First-principles data

1. ordered HfSn0.75Ge0.25 (space group No. 215): MACE-MPA-0 (machine-learned potential) ΔEf 0.6 eV/atom
2. Fe9PtPd2 (space group P4/mmm): GGA-PBEsol ΔEf 0.0 eV/atom
3. L12 TiPt3 (space group No. 221): GGA-PBEsol ΔEf -0.9 eV/atom
4. NbMo3N4 (space group P-6m2), P-6m2 order with 6% unlike pairs: PET-MAD-S 1.6 (machine-learned potential) ΔEf -0.7 eV/atom
5. Sn2Pb3Ge5 (space group I-4m2): GGA-PBE (remark: doubtful: it includes the strain energy of another functional's geometry) ΔEf 0.2 eV/atom
6. ReMoO6 (space group No. 90): r²SCAN ΔEf -1.9 eV/atom
7. Li2PbWO6 (space group P4/m): revPBE ΔEf -1.6 eV/atom
8. SnWO5 (space group No. 31): GGA-PBE ΔEf -1.8 eV/atom
9. platinum digermanide (PtGe2) (space group No. 58): PET-OMat-S (machine-learned potential) ΔEf -0.3 eV/atom
10. SrPbBr4 (space group No. 129): rev-vdW-DF2 ΔEf -1.6 eV/atom
11. TaPd (space group No. 129): LAK ΔEf -0.3 eV/atom
12. In3Cu5O4 (space group No. 3): GGA-PBE ΔEf -0.4 eV/atom